We ran r2SCAN+rVV10 on a surface F atom (bonded to 2 Al; 0.1 Å above the adsorbate-free surface's top heavy atom) beside intact adsorbed WF6 on amorphous Al2O3 with 7.2 F per nm² (coverage 0.90 per nm²) (remark: one small patch, and a learned potential made the glass; the surface is metastable, as it has a lower form; a bond of the surface opens) and found that its smallest bonded F–Al distance is 1.77 Å and its d_max(F–Al) is 2.00 Å.